formula  space group  method  result
SrMg2Ag2  I4/mmm, No. 139  r²SCAN  unscreened Drude plasma energy 5.79 eV; unscreened plasma energy (minimum over polarisation directions) 5.37 eV; energy of the lowest-lying plasmon 7.76 eV; localised surface plasmon Q factor (−ε_1/ε_2) for 633 nm light 2.3; solar absorptance of an opaque sample 19 %; daylight transmittance of a 10 nm film 43 %
C12H6N2O4Pb  Pmn21  HSE06  computed E_gap 3.17 eV
Fe2Cu2Al3  Cmmm, No. 65  r²SCAN  electric field gradient V_zz at Fe 1.78 ×10²¹ V/m²; iron electric field gradient (EFG) asymmetry parameter 0.13; electric field gradient V_zz at Cu 2.28 ×10²¹ V/m²; copper electric field gradient (EFG) asymmetry parameter 0.49; Cu quadrupolar coupling magnitude 12.1 MHz; highest Cu NQR frequency 6.31 MHz
RbAlSiO4  P63, No. 173  r²SCAN  mean Bader charge on rubidium atoms 0.88 e; mean Bader charge on aluminum atoms 2.58 e; mean Bader charge on silicon atoms 3.34 e; mean Bader charge on oxygen atoms -1.70 e